Calculated properties

We ran r2SCAN on a nanosheet of MnPtSSe3 and found that its maximum site-projected spin moment is 3.231 μ_B.

We ran PBE+U on nickel(II) chromate (NiCrO4) [Cmcm] and found that its maximum site-projected spin moment is 1.667 μ_B.